DFT results

Formula & Space group & Theory & Remark & Energy of mixing from Ca4RuN4 and Sr4RuN4 in the P-1 structure [meV/atom] \\
\hline
Sr$_{3}$Ca$_{5}$Ru$_{2}$N$_{8}$ & P1 & PBEsol & doubtful: the cell and its end members may not have kept one structure & 14.69 \\
Sr$_{5}$Ca$_{3}$Ru$_{2}$N$_{8}$ & P1 & PBEsol & doubtful: the cell and its end members may not have kept one structure & 3.382 \\
Sr$_{3}$CaRuN$_{4}$ & P1 & r2SCAN & doubtful: the cell and its end members may not have kept one structure & 8.626 \\